Computed values

formula; symmetry; theory; remark; ΔE_mix vs. Imma WSnTe4 and Imma WSnSe4 [meV atom⁻¹]
WSnTe3Se; #12; DFT-r2SCAN; doubtful: the cell and its end members may not have kept one structure; 5.346
WSnTe2Se2; #2; DFT-r2SCAN; doubtful: the cell and its end members may not have kept one structure; 5.47